bismuth solute at the Σ3[1-10](112) symmetrical tilt grain boundary in body-centered cubic molybdenum (solute coverage of one atom per 0.73 nm²) was studied in r2SCAN (remark: this method missed its lab check), where its minimum segregation energy over all sites, relative to a substitutional site in bulk Mo (negative if bound) equals -0.47 eV. As at the coincidence-site interface joining Mo(001) to TiN(001) (0.79 nm² of interface per solute atom, surface cell ratio 8:9, relative rotation 45°, residual TiN strain -0.7% / -0.7%) was studied in RPBE (remark: not checked against measurements; an idealized interface, with no sites tried inside the TiN), where its minimum segregation energy over all sites, relative to a substitutional site in bulk Mo (negative if bound) equals -1.97 eV.